At the harmonic transition-state theory on RPBE//rev-vdW-DF2 level, the reaction Zr(N(CH3)2)4* + H* → Zr(N(CH3)2)3* + HN(CH3)2* on Si-terminated ZrSi2(021) (axes c < a < b) (remark: the saddle is only one stage's, and another may be higher; a much lower path may exist; DFT didn't follow the whole path) shows a log10 of the forward rate constant in s⁻¹ (200 °C, per site at unit coverages) of 3.9, a log10 of the forward rate constant in s⁻¹ (300 °C, per site at unit coverages) of 5.8, a log10 of the forward rate constant in s⁻¹ (400 °C, per site at unit coverages) of 7.1 and a log10 of the backward rate constant in s⁻¹ (300 °C, per site at unit coverages) of 4.1. According to CCSD(T)//ωB97X-D3(BJ), the gas-phase reaction e + IrOBr → IrO + Br⁺ + 2e (remark: not checked against measurements; some of this molecule's thresholds have a large triples correction; spin-contaminated; a ground state's spin is unsure) has a thermochemical threshold energy at 0 K of 15.38 eV. At the r²SCAN molecular dynamics level, the recoil ejection of SiF from the surface of Si(111), with one H on each top Si atom, then modified (added HF: 0.9 per nm²) (kick along the outward normal to the group SiF as a whole, which has 3 Si-Si bonds to the surface and whose Si lies 1.63 Å below the highest atom, 1.15 nm² cell at 0 K, one trajectory after a recoil of 9.024 eV) shows a force pulling the SiF back (at 8.76 fs) of 3.05 eV/Å, a force pulling the SiF back (at 17.76 fs) of 4.54 eV/Å, a force pulling the SiF back (at 29.76 fs) of 4.34 eV/Å, a force pulling the SiF back (at 43.26 fs) of 2.96 eV/Å, a force pulling the SiF back (at 62.76 fs) of 1.12 eV/Å and a force pulling the SiF back (at 88.26 fs) of 0.90 eV/Å. According to ωB97M-V/SMD//B3LYP-D4, the second transition state in the aqueous cleavage of the Si-N bond of Si(NHSiH3)2F-NHSiH3 (a cluster model of silicon nitride) by OH⁻ with N(CH3)4⁺ (3 further explicit waters, etchant at 1 mol/L, its parts already together, associative path; at this point: H transfer) has a Si-N Wiberg bond order (bond to the leaving group) of 0.50, an intrinsic atomic orbital charge on the central Si of 1.77 e and an intrinsic atomic orbital charge on the leaving N of -1.03 e.